Simulation summary

1. monoclinic SnGeSi2O8 (P2/m), (001) in-plane biaxial strain of +1.5%: DFT (LDA) electron effective mass m* 0.30 m0
2. monoclinic BaSnS2 (P21/c), [010] axis strained uniaxially by -1%: r²SCAN+rVV10 (remark: doubtful) electron effective mass m* 0.85 m0
3. Na6SnWO8 (P2), -1.2% biaxial strain in the (001) plane: DFT-PBEsol (remark: doubtful) electron effective mass m* 1.14 m0
4. trigonal InAlN2 (P3m1), (0001) in-plane biaxial strain of +1.5%: DFT-PBE electron effective mass m* 0.13 m0
5. rhombohedral LiAgNb2O6 (R3), (0001) in-plane biaxial strain of +1.2%: DFT-PBE electron effective mass m* 2.01 m0
6. tetragonal GaBAs2 (P-4m2): optB88-vdW (remark: doubtful) electron effective mass m* 0.25 m0
7. trigonal Sn2HfS6 (P-3m1), (0001) in-plane biaxial strain of -3%: r²SCAN+D3(BJ) electron effective mass m* 0.51 m0
8. monoclinic CdMnSe2 (Cm): DFT (LDA) electron effective mass m* 0.15 m0